Calculated properties

antipolar Pbca HfO2 (211) slab in vacuum (5 cation layers), orientation given for a 10.0 × 5.2 × 5.0 Å bulk cell, each surface carrying 4 adsorbed H2O per 89 Å²
functional: r2SCAN+rVV10
remark: not checked against measurements; sensitive to the arrangement of H
mean metal–ligand bond distance ⟨d⟩ in metal layer 1 numbered from the termination with the higher vacuum level: 2.135 Å
mean metal–ligand bond distance ⟨d⟩ in metal layer 2 numbered from the termination with the higher vacuum level: 2.132 Å
mean metal–ligand bond distance ⟨d⟩ in metal layer 3 numbered from the termination with the higher vacuum level: 2.132 Å
mean metal–ligand bond distance ⟨d⟩ in metal layer 4 numbered from the termination with the higher vacuum level: 2.132 Å
mean metal–ligand bond distance ⟨d⟩ in metal layer 5 numbered from the termination with the higher vacuum level: 2.130 Å

unsupported 12-cation-layer (011) slab cleaved from ferroelectric o-ZrO2 (Pca21), 1 O²⁻ relocated to the positive face from the negative face for every 76 Å², 1 by 2 surface cell, polar direction parallel to c
functional: r2SCAN+rVV10
remark: not checked against measurements
average bond distance in metal layer 1 counting from the positively polarised surface: 2.082 Å
average bond distance in metal layer 2 counting from the positively polarised surface: 2.159 Å
average bond distance in metal layer 3 counting from the positively polarised surface: 2.162 Å
average bond distance in metal layer 4 counting from the positively polarised surface: 2.153 Å
average bond distance in metal layer 5 counting from the positively polarised surface: 2.149 Å
average bond distance in metal layer 6 counting from the positively polarised surface: 2.148 Å

a free-standing (001) film of 2 cation layers cut from polar orthorhombic (Pca21) Hf0.5Zr0.5O2, polar axis c, Hf and Zr in alternate planes, with 1 × (OH⁻ added on the positive face and H⁺ added on the negative face) per 26 Å² cell
functional: r2SCAN+rVV10
remark: not checked against measurements; it may have no barrier to the lower form; only metastable
average bond distance in metal layer 1 counting from the positively polarised surface: 2.081 Å
average bond distance in metal layer 2 counting from the positively polarised surface: 2.094 Å

a free-standing (100) film of 6 cation layers cut from θ (C2/m) Al2O3, indexed on a 11.8 × 2.9 × 5.6 Å cell, 2×1 cell, with 2 NH3 taken up on each face per 33 Å² cell
functional: r2SCAN+rVV10
remark: not checked against measurements
average bond length in cation layer 1 from the surface (averaged over both surfaces): 1.857 Å
average bond length in cation layer 2 from the surface (averaged over both surfaces): 1.849 Å
average bond length in cation layer 3 from the surface (averaged over both surfaces): 1.851 Å